Calculations on intermetallic Mn2Co3Au3 [Pmmm, orthorhombic] (in the unit cell of Mn2Pd3Au3) with DFT-PBEsol yield a longitudinal speed of sound in a polycrystal of 3.460 km/s, a transverse speed of sound in a polycrystal of 1.857 km/s and an elastic Debye temperature of 248.8 K.